First-principles data

When In3Ga2P5 (space group R-3m, No. 166) is calculated with vdW-DF-cx, the density of states within about 0.2 eV of the Fermi energy is 0.495 states/eV per atom. When PtNi (space group Pmmn, No. 59) ([001] axis strained by +2%, remaining dimensions unchanged) is calculated with PBEsol, the mean nearest-neighbour distance is 2.548 angstrom, the minimum distance from Pt to its nearest neighbors is 2.548 angstrom and the first-shell Pt bond distance (max.) is 2.808 angstrom. We ran PBEsol on Li3AuCl4 (space group R3m, No. 160) (remark: without LO-TO splitting) and found that its highest phonon wavenumber at q = 0 (without LO–TO splitting) is 417 cm⁻¹. We ran PBEsol on Fe2ZnSi (space group P4/mmm, No. 123) ([001] axis strained uniaxially by +1.5%) and found that its mean transverse normal strain is -0.495 %. We ran HSE06 on CaMg2MnSe4 (space group Fmmm, No. 69) and found that its largest atomic spin magnetic moment is 4.496 Bohr magnetons. Experiment gives Ag2ZnSnS4 (pirquitasite, I-4) a density of 4.822 g/cm³ (X-ray density, natural mineral). When AZTS (Ag2ZnSnS4) (space group C2, No. 5) is calculated with PBEsol, the density is 4.921 g cm⁻³ and the mean nearest-neighbour distance is 2.383 angstrom. When Sr3Au2Sn3Pb (space group P1) (Cm order with 67% unlike pairs) is calculated with HSEsol, the calculated band gap is 0.00 eV. We ran LDA on dinickel germanide (Ni2Ge) (space group P6_3/mmc, No. 194) and found that its density of states within about 0.2 eV of the Fermi energy is 0.607 states/eV per atom.